| Formula | System | Method | Remark | Result |
|---|---|---|---|---|
| the aqueous cleavage of the B-O bond of B(OH)2-OSi(OH)3 (a cluster model of borosilicate glass) by H2SO4 | 3 further explicit waters, etchant at 1 mol/L, its parts already together, an alternative to the lowest path found, associative path | LC-ωPBE-D3(BJ)/SMD//B3LYP-D4 | this method missed its lab check | effective activation Gibbs energy at 25 °C (maximum rise above the lowest preceding minimum, reactants included) 65.2 kJ mol⁻¹ |
| amorphous SiO2 with one OH group to six Si, containing one interstitial Mg atom | charge q = +2, average of all cells | r²SCAN | the glass is a bond-switching model | Bader charge of Mg at the start of migration 1.79 e; initial-state total magnetic moment for migration 0 Bohr magnetons; nearest-neighbor distance of Mg in the initial state of migration 2.04 Å; strain energy of the glass in the initial state of migration 2.08 eV |